Computed values

## tetragonal Zr2VW3 (space group P4/mmm)
rev-vdW-DF2 results
density of states within about 0.2 eV of the Fermi level: 1.338 states/eV per atom